Task: estimate the SevenNet-0 (machine-learned potential) result for rhombohedral Li₂TaNbO₆ (No. 148).
Answer: volume 11 Å^3/atom